Relaxed structures from a DFT study of B on Mg's site next to Ti on Mg's site in MgO (Fm-3m)

They can include metastable forms and reference structures, such as a clean host or a free molecule. Learned potentials proposed many of the starting structures, and made any amorphous part.

A periodic cell (BMg78O80Ti, charge +1, net moment 2 μB), relaxed in DD-r2SCAN (33.3% exact exchange):
160
Lattice="4.1658 8.3316 -8.3316 8.3316 8.3316 4.1658 8.3316 -8.3316 4.1658" pbc="T T T"
Mg 4.209 8.329 -8.257
O 6.27 6.238 -6.248
Mg 4.115 6.294 -6.24
Mg 6.283 8.318 -6.236
Mg 10.431 2.185 -4.272
O 8.332 2.074 -4.167
O 12.472 2.076 -4.16
Mg 4.153 4.175 -4.172
O 6.254 4.162 -4.155
Mg 8.319 4.189 -4.18
O 4.169 6.241 -4.162
O 8.341 6.247 -4.163
O 12.493 6.243 -4.152
Mg 6.243 6.257 -4.175
Mg 10.417 6.27 -4.173
O 6.27 8.327 -4.156
Mg 8.336 8.332 -4.164
O 10.415 8.332 -4.164
Mg 12.493 8.335 -4.162
O 8.335 10.409 -4.168
Mg 10.415 10.409 -4.165
O 12.493 10.413 -4.154
O 10.411 12.475 -4.176
O 12.475 14.6 -4.158
O 2.077 4.148 -4.149
O 10.409 4.167 -4.14
Mg 12.496 12.498 -4.149
B 9.883 0.485 -2.649
O 8.637 0.061 -2.185
O 10.331 1.728 -2.24
O 12.624 -0.001 -2.08
Mg 12.547 2.008 -2.085
O 2.074 2.079 -2.072
Mg 4.145 2.092 -2.085
O 6.248 2.062 -2.093
O 14.605 2.091 -2.088
Mg 8.232 2.179 -2.078
O 12.453 4.125 -2.08
O 4.166 4.161 -2.078
Mg 6.221 4.191 -2.085
O 8.355 4.165 -2.08
Mg 14.582 4.153 -2.08
Mg 10.414 4.28 -2.07
O 6.251 6.244 -2.082
O 14.575 6.245 -2.074
Mg 8.319 6.274 -2.084
O 10.412 6.275 -2.077
Mg 12.499 6.258 -2.079
O 8.331 8.333 -2.078
Mg 10.409 8.342 -2.081
O 12.495 8.331 -2.074
Mg 14.554 8.329 -2.106
Mg 8.328 10.409 -2.083
O 10.412 10.404 -2.076
Mg 12.493 10.418 -2.081
O 14.584 10.407 -2.077
Mg 10.425 12.463 -2.071
O 12.51 12.482 -2.078
Mg 14.57 12.513 -2.082
Mg 16.549 8.304 -0.114
Mg 6.265 -2.078 -0.013
O 8.334 -2.068 -0.022
Mg 10.422 -2.051 -0.05
O 2.101 0.002 -0.006
Mg 4.162 -0.003 0.003
O 6.292 0.002 -0.047
Mg 8.385 -0.02 0.046
Mg 12.472 -0.027 -0.045
Ti 10.412 2.035 -0.03
Mg 2.094 2.082 0.003
O 4.176 2.08 -0.006
Mg 6.236 2.081 0.012
O 8.29 2.078 -0.029
O 12.531 2.081 -0.012
Mg 14.593 2.069 0.002
Mg 16.664 4.148 0
Mg 4.162 4.166 0.001
O 6.251 4.171 -0.001
Mg 8.316 4.195 0.021
O 10.405 4.2 -0.014
Mg 12.507 4.167 0.001
O 14.58 4.168 -0.003
Mg 6.241 6.25 -0.007
O 12.495 6.25 0.002
Mg 14.574 6.231 0.004
O 8.321 6.259 0.01
Mg 10.406 6.271 0.02
O 16.661 6.265 0
Mg 8.329 8.336 -0.005
O 10.401 8.334 0.016
Mg 12.475 8.334 -0.004
O 14.575 8.333 0.017
Mg 10.409 10.415 0.007
O 12.495 10.409 0.006
Mg 14.557 10.431 -0.016
O 10.411 -0.031 0.118
Mg 18.742 6.197 0.069
O 18.65 8.374 0.269
O 4.179 -4.167 2.085
O 8.318 -4.169 2.09
Mg 10.412 -4.158 2.079
Mg 6.252 -4.139 2.056
Mg 4.172 -2.082 2.078
O 6.258 -2.079 2.077
Mg 8.346 -2.083 2.086
O 10.41 -2.099 2.103
Mg 12.484 -2.076 2.075
O 4.188 -0.002 2.073
Mg 6.258 0.002 2.082
O 8.324 0.003 2.1
Mg 10.425 -0.005 2.113
O 12.505 0 2.093
Mg 14.571 0.002 2.069
Mg 4.173 2.082 2.084
O 6.253 2.079 2.077
Mg 8.336 2.085 2.103
Mg 12.494 2.076 2.085
O 14.578 2.084 2.083
O 16.651 4.143 2.079
O 4.172 4.168 2.083
Mg 6.249 4.163 2.093
O 8.327 4.17 2.084
Mg 10.411 4.166 2.097
O 12.501 4.173 2.076
Mg 14.587 4.162 2.08
O 18.743 6.118 2.08
Mg 12.484 6.243 2.086
Mg 16.734 6.197 2.077
O 6.241 6.284 2.122
Mg 8.321 6.257 2.108
O 10.404 6.253 2.092
O 14.62 6.287 2.072
O 8.288 8.337 2.13
Mg 10.403 8.332 2.099
O 12.48 8.33 2.08
Mg 14.478 8.329 2.078
O 10.414 2.103 2.156
Mg 14.58 2.091 4.147
Mg 8.343 -4.162 4.172
O 10.409 -4.173 4.176
Mg 10.415 -2.09 4.168
O 12.5 -2.084 4.174
O 10.414 -0.006 4.182
Mg 12.491 0 4.15
O 14.579 0 4.155
Mg 10.411 2.092 4.179
O 12.504 2.086 4.174
O 16.656 2.076 4.175
O 10.415 4.179 4.175
Mg 12.497 4.171 4.161
O 14.584 4.171 4.161
Mg 16.673 4.163 4.163
Mg 10.413 6.25 4.181
O 12.513 6.253 4.157
Mg 12.499 -2.103 6.242
O 12.512 0 6.246
Mg 14.578 -0.004 6.159
Mg 12.484 2.099 6.229
O 14.574 2.064 6.25
Mg 16.674 2.081 6.246

A periodic cell (BMg78O80Ti, charge +3), relaxed in r2SCAN:
160
Lattice="4.2038 8.4076 -8.4076 8.4076 8.4076 4.2038 8.4076 -8.4076 4.2038" pbc="T T T"
Mg 4.197 6.309 -6.304
O 6.304 6.309 -6.319
Mg 6.295 8.403 -6.312
Mg 12.606 0.012 -4.204
O 8.4 2.114 -4.203
Mg 10.51 2.11 -4.202
O 12.609 2.107 -4.194
Mg 4.203 4.206 -4.206
O 6.302 4.206 -4.23
Mg 8.412 4.203 -4.227
O 10.504 4.204 -4.197
Mg 12.605 4.202 -4.206
O 4.212 6.3 -4.196
Mg 6.304 6.309 -4.218
O 8.406 6.307 -4.21
Mg 10.507 6.288 -4.198
O 12.604 6.308 -4.199
O 6.327 8.412 -4.204
Mg 8.411 8.379 -4.209
Mg 12.615 8.392 -4.191
O 10.5 8.456 -4.246
Mg 10.545 10.517 -4.158
O 8.438 10.615 -4.234
Mg 12.58 12.61 -4.174
O 10.374 12.614 -4.1
Mg 6.309 4.206 -2.218
O 8.398 -0.007 -2.109
Mg 10.513 -0.003 -2.103
O 12.61 -0.006 -2.101
O 2.112 2.109 -2.091
Mg 4.192 2.103 -2.109
O 6.307 2.121 -2.1
Mg 8.419 2.095 -2.119
O 10.503 2.11 -2.09
Mg 12.603 2.093 -2.104
O 14.712 2.104 -2.092
O 4.249 4.197 -2.058
O 8.382 4.201 -2.098
Mg 10.523 4.205 -2.121
O 12.607 4.207 -2.082
Mg 14.65 4.216 -2.113
O 6.314 6.267 -2.06
Mg 8.401 6.316 -2.106
O 10.499 6.308 -2.101
Mg 12.602 6.316 -2.101
O 14.716 6.307 -2.091
Mg 6.309 8.402 -2.092
O 8.413 8.418 -2.119
Mg 10.508 8.409 -2.093
O 12.602 8.414 -2.106
Mg 14.713 8.409 -2.106
O 16.798 8.42 -2.092
Mg 8.407 10.491 -2.065
O 10.502 10.516 -2.099
Mg 12.614 10.507 -2.087
O 14.701 10.515 -2.114
O 12.595 12.61 -2.111
Mg 14.705 12.613 -2.114
O 16.711 4.206 -1.966
Mg 10.52 12.624 -2.035
Mg 6.291 1.995 -0.105
Mg 8.504 4.224 -0.099
Ti 16.883 4.221 -0.067
O 10.507 -4.201 0.012
Mg 6.305 -2.123 -0.006
O 8.409 -2.114 0
Mg 10.52 -2.1 0.013
O 2.102 -0.003 0.003
Mg 4.186 -0.018 -0.003
O 6.307 -0.004 0.022
Mg 8.422 -0.02 -0.007
O 10.507 0 0.011
Mg 12.614 -0.011 0.002
Mg 2.083 2.097 -0.004
O 4.23 2.121 0.023
O 8.391 2.109 0.014
Mg 10.525 2.087 -0.01
O 12.619 2.11 0.004
Mg 14.682 2.078 0.002
Mg 4.173 4.202 0.032
O 10.502 4.2 0.027
Mg 12.598 4.204 -0.001
O 14.803 4.202 0.014
O 16.818 6.198 -0.003
O 8.397 6.281 0.01
Mg 10.507 6.322 0.007
O 12.612 6.296 0.006
Mg 14.681 6.33 -0.006
Mg 18.946 6.337 -0.045
Mg 8.408 8.422 0.008
O 10.506 8.406 0.005
Mg 12.604 8.414 0.001
O 14.722 8.401 0.001
O 18.901 8.419 0.019
Mg 16.818 8.454 -0.007
Mg 10.512 10.507 0.015
O 12.613 10.514 0.005
Mg 14.711 10.507 -0.022
Mg 6.314 6.356 0.074
O 6.362 4.122 0.341
B 6.826 3.669 1.583
O 6.364 2.422 2.044
O 8.068 4.122 2.046
O 16.804 4.203 2.011
Mg 6.305 -4.213 2.105
O 8.413 -4.204 2.114
Mg 10.515 -4.205 2.117
Mg 4.191 -2.122 2.093
O 6.302 -2.126 2.102
Mg 8.419 -2.125 2.111
O 10.52 -2.109 2.115
Mg 12.628 -2.111 2.118
Mg 6.309 -0.121 2.098
O 4.244 0.046 2.107
O 8.385 -0.004 2.102
Mg 10.54 -0.029 2.107
O 12.622 -0.007 2.106
Mg 8.515 1.993 2.115
Mg 4.157 2.108 2.066
O 10.51 2.122 2.098
Mg 12.632 2.088 2.106
O 14.732 2.107 2.085
Mg 10.62 4.205 2.103
O 12.639 4.205 2.091
Mg 14.705 4.202 2.12
O 10.467 6.265 2.098
Mg 12.615 6.313 2.105
O 14.726 6.303 2.093
Mg 16.822 6.326 2.134
O 18.907 6.305 2.101
O 6.291 6.44 2.117
Mg 8.334 6.357 2.096
O 8.417 8.43 2.105
Mg 10.5 8.409 2.105
O 12.614 8.406 2.109
Mg 14.711 8.387 2.079
O 10.517 -4.206 4.224
Mg 10.508 -2.101 4.215
O 12.637 -2.14 4.226
O 10.508 0.002 4.195
Mg 12.617 0.012 4.208
O 14.718 0.022 4.193
O 8.385 2.123 4.175
Mg 10.52 2.102 4.214
O 12.61 2.11 4.195
Mg 14.715 2.106 4.207
O 16.821 2.119 4.199
O 10.467 4.198 4.157
Mg 12.621 4.201 4.21
O 14.727 4.203 4.194
Mg 16.815 4.201 4.245
O 8.386 6.267 4.179
Mg 10.492 6.3 4.193
O 12.608 6.302 4.199
Mg 12.657 -2.071 6.276
Mg 14.708 0.047 6.313
Mg 12.607 2.111 6.3
O 14.711 2.114 6.308
Mg 16.817 2.108 6.314
O 12.601 4.204 6.291

A periodic cell (BMg78O80Ti, charge +2, net moment 1 μB), relaxed in r2SCAN:
160
Lattice="4.2038 8.4076 -8.4076 8.4076 8.4076 4.2038 8.4076 -8.4076 4.2038" pbc="T T T"
Mg 4.205 6.316 -6.301
O 6.312 6.3 -6.305
Mg 6.306 8.412 -6.302
Mg 8.404 10.511 -6.293
Mg 8.408 4.205 -4.314
O 8.403 2.124 -4.204
Mg 10.519 2.104 -4.211
O 12.6 2.109 -4.191
O 2.105 4.205 -4.197
Mg 4.182 4.205 -4.222
O 6.33 4.201 -4.2
O 10.463 4.198 -4.157
Mg 12.599 4.205 -4.192
O 4.204 6.306 -4.196
Mg 6.312 6.321 -4.206
O 8.403 6.264 -4.161
Mg 10.498 6.298 -4.182
O 12.598 6.308 -4.201
O 6.313 8.402 -4.203
Mg 8.41 8.407 -4.194
O 10.508 8.401 -4.201
Mg 12.604 8.405 -4.196
O 8.416 10.514 -4.213
Mg 10.506 10.505 -4.186
O 12.613 10.5 -4.19
O 10.51 12.61 -4.192
Mg 12.595 12.624 -4.15
O 12.613 14.725 -4.191
Mg 8.422 1.996 -2.206
Mg 6.204 4.224 -2.202
O 8.405 -0.001 -2.079
Mg 10.522 -0.012 -2.102
O 12.607 0.007 -2.093
O 2.101 2.111 -2.095
Mg 4.184 2.09 -2.115
O 6.318 2.111 -2.091
O 10.481 2.117 -2.083
Mg 12.626 2.1 -2.102
O 14.722 2.106 -2.105
O 4.206 4.201 -2.08
O 12.616 4.203 -2.096
Mg 14.715 4.206 -2.102
O 6.313 6.28 -2.094
O 10.486 6.273 -2.082
Mg 12.613 6.309 -2.092
O 14.726 6.3 -2.112
O 8.408 8.429 -2.112
Mg 10.508 8.416 -2.092
O 12.612 8.401 -2.101
Mg 14.715 8.398 -2.108
Mg 8.411 10.515 -2.103
O 10.514 10.514 -2.098
Mg 12.608 10.5 -2.098
O 14.717 10.514 -2.109
Mg 10.503 12.61 -2.096
O 12.623 12.614 -2.094
Mg 14.71 12.612 -2.109
Mg 10.548 4.203 -2.042
Mg 8.403 6.355 -2.027
O 8.343 4.124 -1.768
B 7.882 3.673 -0.522
O 8.338 2.424 -0.068
O 6.632 4.122 -0.07
Mg 6.297 -2.123 -0.002
O 8.405 -2.126 0.005
Mg 10.513 -2.115 0.003
Mg 8.403 -0.118 0.001
O 2.103 0.005 0.001
Mg 4.179 -0.021 -0.001
O 6.327 -0.003 -0.002
O 10.466 0.037 -0.002
Mg 12.619 0.003 0.001
Mg 6.201 1.996 0.018
Mg 2.081 2.096 0.001
O 4.206 2.122 -0.004
Mg 10.556 2.122 -0.02
O 12.625 2.098 0
Mg 14.727 2.099 -0.001
Mg 4.096 4.206 -0.002
Mg 12.68 4.217 -0.005
O 14.736 4.206 -0.008
Mg 16.829 4.203 -0.004
Mg 10.463 6.319 -0.009
O 12.624 6.314 0.002
Mg 14.725 6.309 -0.009
O 16.826 6.302 -0.009
Mg 18.928 6.308 0.001
Mg 6.379 6.355 -0.005
O 8.415 6.439 0.007
Mg 8.415 8.45 0.01
O 10.526 8.427 0.004
Mg 12.607 8.402 -0.003
O 14.726 8.412 -0.001
Mg 16.82 8.381 -0.031
O 18.905 8.412 0.004
Mg 10.509 10.513 0
O 12.622 10.519 0.004
Mg 14.702 10.495 -0.02
O 10.645 4.204 0.075
Ti 10.453 4.215 2.033
Mg 6.309 -4.206 2.092
O 8.393 -4.203 2.115
Mg 10.486 -4.205 2.098
Mg 4.204 -2.096 2.093
O 6.299 -2.107 2.108
Mg 8.398 -2.117 2.115
O 10.502 -2.099 2.102
Mg 12.606 -2.088 2.106
O 4.21 -0.003 2.1
Mg 6.304 -0.015 2.12
O 8.399 0.035 2.063
Mg 10.5 -0.005 2.096
O 12.603 0.002 2.096
Mg 14.718 0.015 2.101
O 6.317 2.109 2.077
Mg 8.384 2.138 2.149
O 10.473 2.109 2.069
Mg 12.629 2.096 2.1
O 14.713 2.11 2.096
O 4.251 4.198 2.055
Mg 6.364 4.203 2.143
O 12.606 4.206 2.103
Mg 14.734 4.202 2.101
O 16.819 4.203 2.101
O 6.318 6.28 2.078
Mg 8.397 6.3 2.055
O 10.505 6.307 2.1
Mg 12.622 6.316 2.093
O 14.719 6.304 2.1
Mg 16.82 6.284 2.091
O 18.917 6.309 2.112
O 8.404 8.428 2.119
Mg 10.497 8.424 2.097
O 12.614 8.412 2.11
Mg 14.703 8.388 2.087
O 8.44 4.204 2.238
O 10.488 -4.201 4.203
Mg 10.496 -2.096 4.204
O 12.653 -2.142 4.193
O 10.51 -0.005 4.191
Mg 12.619 -0.004 4.197
O 14.701 0.023 4.198
Mg 10.508 2.082 4.215
O 12.596 2.105 4.188
Mg 14.713 2.107 4.2
O 16.815 2.115 4.208
O 10.514 4.204 4.151
Mg 12.622 4.204 4.196
O 14.709 4.203 4.199
Mg 16.813 4.195 4.204
Mg 10.5 6.327 4.212
O 12.607 6.306 4.197
Mg 12.631 -2.111 6.29
O 12.615 -0.005 6.296
Mg 14.721 0.008 6.3
Mg 12.613 2.09 6.282
O 14.703 2.112 6.309
Mg 16.809 2.107 6.311
O 12.603 4.204 6.279
Mg 16.81 -0.001 8.404

A periodic cell (BMg78O80Ti, charge +1, net moment 2 μB), relaxed in r2SCAN:
160
Lattice="4.2038 8.4076 -8.4076 8.4076 8.4076 4.2038 8.4076 -8.4076 4.2038" pbc="T T T"
Mg 4.247 8.404 -8.331
O 6.329 6.294 -6.304
Mg 4.152 6.353 -6.298
Mg 6.341 8.394 -6.293
Mg 10.524 2.199 -4.305
O 8.409 2.093 -4.204
O 12.583 2.093 -4.196
O 2.096 4.187 -4.187
Mg 4.191 4.214 -4.21
O 6.311 4.202 -4.193
Mg 8.396 4.227 -4.215
O 10.504 4.201 -4.172
Mg 12.621 4.207 -4.195
O 4.204 6.302 -4.201
Mg 6.3 6.315 -4.213
O 8.418 6.305 -4.2
Mg 10.512 6.326 -4.209
O 12.607 6.301 -4.191
O 6.327 8.405 -4.193
Mg 8.413 8.409 -4.201
O 10.511 8.408 -4.201
Mg 12.607 8.412 -4.202
O 8.412 10.504 -4.206
Mg 10.51 10.505 -4.204
O 12.609 10.509 -4.194
O 10.506 12.589 -4.215
Mg 12.61 12.612 -4.187
O 12.588 14.733 -4.195
B 9.969 0.461 -2.679
O 10.432 1.701 -2.257
O 8.706 0.044 -2.211
O 12.745 -0.004 -2.099
Mg 12.652 2.024 -2.101
O 2.092 2.099 -2.09
Mg 4.183 2.112 -2.103
O 6.31 2.08 -2.111
O 14.737 2.111 -2.106
Mg 8.317 2.196 -2.097
O 4.204 4.2 -2.098
Mg 6.279 4.229 -2.104
O 8.431 4.204 -2.097
O 12.57 4.167 -2.097
Mg 14.714 4.191 -2.099
Mg 10.511 4.318 -2.076
O 6.307 6.302 -2.101
Mg 8.396 6.331 -2.102
O 10.507 6.331 -2.092
Mg 12.613 6.316 -2.098
O 14.707 6.303 -2.095
O 8.408 8.41 -2.096
Mg 10.504 8.418 -2.1
O 12.609 8.408 -2.093
Mg 14.685 8.406 -2.127
Mg 8.404 10.504 -2.102
O 10.508 10.499 -2.094
Mg 12.608 10.513 -2.1
O 14.718 10.503 -2.096
Mg 10.52 12.577 -2.09
O 12.624 12.596 -2.097
Mg 14.703 12.628 -2.101
Mg 10.516 -2.066 -0.053
Mg 16.696 8.376 -0.119
Mg 6.323 -2.096 -0.013
O 8.413 -2.083 -0.022
O 2.122 0.003 -0.006
Mg 4.201 -0.002 0.003
O 6.351 0.003 -0.048
Mg 8.46 -0.018 0.044
Mg 12.586 -0.024 -0.048
Mg 2.112 2.101 0.005
O 4.214 2.099 -0.007
Mg 6.293 2.101 0.011
O 8.374 2.096 -0.029
Ti 10.506 2.06 -0.043
O 12.638 2.1 -0.008
Mg 14.726 2.089 0.001
Mg 4.2 4.204 0
O 6.309 4.208 -0.001
Mg 8.394 4.234 0.022
O 10.501 4.242 0.006
Mg 12.62 4.205 0.003
O 14.711 4.204 -0.003
Mg 16.815 4.185 -0.001
Mg 6.298 6.307 -0.007
O 8.397 6.317 0.011
Mg 10.501 6.332 0.024
O 12.609 6.308 0.003
Mg 14.705 6.286 0.003
O 16.81 6.317 -0.003
Mg 8.405 8.413 -0.005
O 10.497 8.411 0.017
Mg 12.589 8.411 -0.004
O 14.706 8.409 0.015
Mg 10.504 10.511 0.008
O 12.609 10.505 0.007
Mg 14.691 10.527 -0.015
O 10.506 -0.01 0.111
Mg 18.911 6.252 0.067
O 18.813 8.432 0.259
O 4.218 -4.205 2.105
Mg 6.31 -4.178 2.077
O 8.394 -4.206 2.109
Mg 10.506 -4.195 2.098
Mg 4.211 -2.1 2.098
O 6.316 -2.099 2.098
Mg 8.422 -2.101 2.105
O 10.505 -2.113 2.118
Mg 12.598 -2.094 2.093
O 4.227 -0.002 2.092
Mg 6.316 0.002 2.102
O 8.402 0.004 2.117
Mg 10.52 0 2.129
O 12.618 0.002 2.11
Mg 14.704 0.002 2.088
Mg 4.211 2.101 2.103
O 6.311 2.098 2.094
Mg 8.414 2.106 2.12
Mg 12.607 2.097 2.103
O 14.711 2.103 2.101
O 4.209 4.205 2.101
Mg 6.306 4.201 2.112
O 8.402 4.209 2.105
Mg 10.506 4.207 2.117
O 12.617 4.212 2.098
Mg 14.72 4.2 2.1
O 16.802 4.181 2.099
O 18.914 6.174 2.099
O 6.297 6.34 2.139
Mg 8.396 6.315 2.128
O 10.499 6.314 2.114
Mg 12.599 6.3 2.106
O 14.753 6.344 2.092
Mg 16.884 6.253 2.094
O 8.363 8.413 2.15
Mg 10.498 8.409 2.119
O 12.595 8.408 2.099
Mg 14.612 8.405 2.096
O 10.51 2.127 2.163
O 10.503 -4.21 4.213
Mg 10.509 -2.108 4.204
O 12.613 -2.103 4.21
O 10.509 -0.003 4.217
Mg 12.605 0.001 4.187
O 14.711 0 4.193
Mg 10.507 2.113 4.215
O 12.617 2.106 4.211
Mg 14.713 2.11 4.185
O 16.807 2.095 4.214
O 10.511 4.217 4.213
Mg 12.612 4.21 4.2
O 14.719 4.21 4.2
Mg 16.826 4.201 4.202
Mg 10.509 6.308 4.221
O 12.628 6.311 4.196
Mg 14.71 -0.005 6.216
Mg 12.611 -2.123 6.298
O 12.624 0 6.3
Mg 12.598 2.118 6.287
O 14.707 2.082 6.309
Mg 16.825 2.1 6.305
